First-principles data

We ran DFT (PBEsol) on TaW2Ti [C2/m] and found that its lowest optical phonon frequency at Γ (imaginary shown as negative) is 126.0 cm⁻¹, its electron-phonon interaction constant lambda is 0.601 and its conduction-electron mean free path at 300 K is 5.050 nm.